Calculations on parsonsite (Pb2UO2(PO4)2) with HSE06 yield a calculated band gap of 3.9 eV.
With HSE06, we obtain for NbBO4 [I41/amd] a calculated band gap of 4.3 eV.
Calculations on AgCd2InS4 [I-4] with HSE06 yield a calculated band gap of 1.7 eV.
With DD-r2SCANH with spin-orbit coupling, we obtain for tetragonal Cd2(BF4)As [I-42d, No. 122] a calculated band gap of 4.0 eV.